DFT results

Formula & System & Theory & Remark & Result \\
\hline
α-cristobalite SiO$_2$(101) surface with 4.9 single silanols/nm² & etch step (*O)Si(OH)3 + HCOOH(g) → *OH + Si(OCHO)(OH)3(g) (HCOOH breaking the last Si-O back bond; once the site has reacted with 2 H2O), periodic slab with a lateral area of 1.63 nm² & HSE06-D3(BJ)//r2SCAN+rVV10 & - & calculated HOMO–LUMO gap of the thin slab before the step, including surface states 7.71 eV; slab HOMO energy vs. vacuum before the reaction step -9.18 eV; position of the slab's lowest empty level prior to reaction, with the vacuum level set to zero -1.47 eV; calculated electronic band gap of the thin slab in the transition structure, with surface states included 7.24 eV; calculated thin-slab E$_{gap}$ incl. surface states after reaction and desorption of any volatile product 7.45 eV; top of the slab's occupied states relative to vacuum at the end of the step, with any evolved gas removed -8.79 eV \\
Si(100)-(2×1), with one H on each dimer atom & etch step (*Si)2(*SiH)Si(NH2) + HF(g) → (*Si)2SiF(NH2) + *SiH2 (HF breaking the Si-Si dimer bond), 1.18 nm² cell & HSE06-D3(BJ)//r2SCAN+rVV10 & its k-points omit Γ, so the gap may be too wide & calculated HOMO–LUMO gap of the thin slab before the step, including surface states 2.10 eV; slab HOMO energy vs. vacuum before the reaction step -5.23 eV; position of the slab's lowest empty level prior to reaction, with the vacuum level set to zero -3.12 eV; calculated electronic band gap of the thin slab in the transition structure, with surface states included 2.15 eV; calculated gap between the highest occupied and lowest unoccupied levels of the thin slab with adsorbed products, including surface states 2.16 eV \\